Tl3Mn2PaTe6 (No. 12)
functional: r2SCAN+rVV10 shifted to the HSE06 gap
refractive index at 589 nm for light polarized almost perpendicular to the bc plane: 3.20
RI at 589 nm (along b): 3.31
principal refractive index at 589 nm (axis inclined 8° to c): 3.83

Ag2Bi2Al2S3Cl8 (No. 190)
functional: r2SCAN+rVV10
nearest-neighbour Al–Cl distance: 2.11 Å
nearest-neighbour Ag–S distance: 2.47 Å
nearest-neighbour Bi–S distance: 2.63 Å

Fe2Co2Ni5 (C2/m)
functional: DFT-r2SCAN
iron 3d density of states at the Fermi energy per eV per iron atom: 0.52
cobalt 3d density of states at the Fermi energy per eV per cobalt atom: 0.92
nickel 3d density of states at the Fermi energy per eV per nickel atom: 0.62

As2S3 (C2/m)
functional: GW (G0W0@r2SCAN)
computed energy gap: 1.42 eV
experiment: As2S3 (amorphous): optical gap 2.4 eV (optical absorption and photoconductivity)

YbPd3 (Pm-3m)
functional: DFT-r2SCAN
largest on-site spin moment (sphere-integrated): 0.61 Bohr magnetons

FeCoAl2 (No. 123)
functional: DFT-r2SCAN
G: 107 GPa
Young's modulus of elasticity: 260 GPa
Poisson's ratio: 0.22
calculated density: 5.86 g/cm3
incompressibility K: 152 GPa
universal anisotropy index A^U: 0.32

Li5AsS4Br2 (No. 38)
functional: DFT-r2SCAN
formation energy from the elements: -1.19 eV/atom

VMoNi14 (No. 123)
functional: DFT-r2SCAN
largest on-site spin moment (sphere-integrated): 0.79 Bohr magnetons

FePd9Bi2 (P4/mmm)
functional: DFT-r2SCAN
ħω_p: 2.41 eV
√⟨v_F²⟩: 2.77 ×10⁵ m/s
figure of merit ρ0λ: 27.7 ×10⁻¹⁶ Ω m²
ωp,min: 2.21 eV
largest principal plasma frequency: 2.50 eV
resistivity × MFP along the best axis: 26.6 ×10⁻¹⁶ Ω m²

C18H13Br2Cl (C2)
functional: r2SCAN+rVV10
distance to the convex hull: 148 meV/atom
cohesive energy: 5.11 eV/atom
calculated density: 1.80 g/cm3

Mg3Pt4Al7 (C2/m)
functional: DFT-r2SCAN
DOS at EF: 0.32 per eV per atom

orthorhombic lanthanum indate (No. 62)
functional: DFT-r2SCAN
electron effective mass along the a axis: 0.42 m₀
electron effective mass along b: 0.52 m₀
effective mass of electrons along the crystallographic c axis: 0.52 m₀

SrCd3O4 (No. 65)
functional: DFT-HSE06
computed smallest direct band-gap energy Eg,dir: 1.43 eV
computed band gap with SOC: 1.43 eV

CdCrO4 (C2/m)
functional: DFT-r2SCAN
effective mass of holes at an angle of 16° to [10−1]: 3.7 m₀
mh* along b: 4.1 m₀
effective mass of holes at an angle of 6° to [101]: 6.3 m₀

C6H8BrNO (P21/c)
functional: r2SCAN+rVV10 shifted to the HSE06 gap
static refractive index n(0): 1.74
high-frequency dielectric constant: 3.02
optical constant n at 589 nm: 1.78
optical anisotropy Δn in the long-wavelength limit: 0.208
optical anisotropy Δn (589 nm): 0.230
Abbe number: 26

La4P3O4 (No. 38)
functional: DFT-r2SCAN
O 2p orbital occupancy per atom: 4.7
centre of gravity of the occupied O 2p states with respect to the Fermi energy: -3.57 eV

Ca2NiCoO6 (No. 87)
functional: r2SCAN+U
nickel site moment: 0.96 Bohr magnetons
cobalt site moment: 2.30 Bohr magnetons

Na4Zr2TiO4(CO3)4 (No. 15)
functional: DFT-r2SCAN
distance to the convex hull: 0.0 meV/atom
cohesive energy: 5.95 eV/atom
calculated density: 3.46 g/cm3
experiment: density 3.36 g/cm³ (sabinaite)

SnSbAs (Imm2)
functional: r2SCAN+rVV10
ρ × λ (worst axis): 93.8 ×10⁻¹⁶ Ω m²

Ti3W2MoB4 (No. 38)
functional: DFT-r2SCAN
titanium 3d density of states at the Fermi energy per eV per titanium atom: 0.49
tungsten 5d density of states at the Fermi energy per eV per tungsten atom: 0.33
molybdenum 4d density of states at the Fermi energy per eV per molybdenum atom: 0.41
boron 2p density of states at the Fermi energy per eV per boron atom: 0.086

VCo7 (No. 187)
functional: DFT-r2SCAN
formation energy from the elements: 0.03 eV/atom

LiTlMnCl4 (No. 11)
functional: r2SCAN+U+rVV10
formation energy from the elements: -1.56 eV/atom

Li2CeSmSe4 (No. 10)
functional: DFT-r2SCAN
CBM effective mass: 0.59 m₀

Sr3Rh2Ga (No. 62)
functional: DFT-r2SCAN
ħω_p: 2.13 eV
√⟨v_F²⟩: 2.99 ×10⁵ m/s
figure of merit ρ0λ: 34.8 ×10⁻¹⁶ Ω m²
ωp,min: 1.75 eV
largest principal plasma frequency: 2.72 eV
resistivity × MFP along the best axis: 22.7 ×10⁻¹⁶ Ω m²

CuMgP2O7 (No. 2)
functional: r2SCAN+U
mean net atomic charge of Cu from Bader analysis: 1.35 e
mean net atomic charge of Mg from Bader analysis: 1.78 e
mean net atomic charge of P from Bader analysis: 3.89 e
mean net atomic charge of O from Bader analysis: -1.56 e

KNaOsBr6 (No. 163)
functional: r2SCAN+rVV10 shifted to the HSE06 gap
index of refraction at 589 nm for light polarized perpendicular to the c-axis: 1.90
RI at 589 nm (along c): 1.99

Y2MnO2Se2 (No. 12)
functional: DFT-r2SCAN
formation energy from the elements: -2.64 eV/atom

MgFe3O(PO4)3 (No. 11)
functional: r2SCAN+U
net spin moment: 0.25 μB/atom

La5Te5S (No. 12)
functional: r2SCAN+rVV10
formation energy from the elements: -1.92 eV/atom

MnAuTe2 (No. 166)
functional: r2SCAN+rVV10
ħω_p: 2.90 eV
√⟨v_F²⟩: 6.19 ×10⁵ m/s
figure of merit ρ0λ: 36.9 ×10⁻¹⁶ Ω m²
ωp,min: 0.38 eV
largest principal plasma frequency: 3.54 eV
resistivity × MFP along the best axis: 24.8 ×10⁻¹⁶ Ω m²

MgFe6Ga6 (No. 71)
functional: DFT-r2SCAN
ħω_p: 2.80 eV
√⟨v_F²⟩: 3.32 ×10⁵ m/s
figure of merit ρ0λ: 22.3 ×10⁻¹⁶ Ω m²
ωp,min: 2.31 eV
largest principal plasma frequency: 3.49 eV
resistivity × MFP along the best axis: 16.4 ×10⁻¹⁶ Ω m²

La6Ga2N (No. 12)
functional: DFT-r2SCAN
unscreened intraband plasma energy: 2.36 eV
unscreened plasma energy (minimum over polarisation directions): 2.18 eV
lowest plasmon frequency: 9.24 eV
localized surface plasmon resonance quality factor −ε1/ε2 at 633 nm: 0.18
solar absorptance αs (opaque): 41 %
visible light transmittance of a 10 nm film: 25 %